{"formula": "Hf1 O4 Si1", "sg": "No. 141", "case": "rhenium substitutional on hafnium", "xc": "DD-RSH-CAM", "nearest-neighbour Re–O distance, charge state +3 [Å]": 1.91, "magnitude of the Re displacement from its lattice site for defect charge +3 [Å]": 0.00, "nearest-neighbour Re–O distance, charge state +2 [Å]": 2.00, "magnitude of the Re displacement from its lattice site for defect charge +2 [Å]": 0.00, "nearest-neighbour Re–O distance, charge state +1 [Å]": 1.99, "magnitude of the Re displacement from its lattice site for defect charge +1 [Å]": 0.19}
{"formula": "O6 Pb2 Ti1 Zr1", "sg": "No. 160", "case": "rhenium substitutional on zirconium", "xc": "HSE06 hybrid DFT", "nearest-neighbour Re–O distance, charge state +3 [Å]": 1.78, "magnitude of the Re displacement from its lattice site for defect charge +3 [Å]": 0.17, "nearest-neighbour Re–O distance, charge state +2 [Å]": 1.76, "magnitude of the Re displacement from its lattice site for defect charge +2 [Å]": 0.15, "nearest-neighbour Re–O distance, charge state +1 [Å]": 1.85, "magnitude of the Re displacement from its lattice site for defect charge +1 [Å]": 0.14}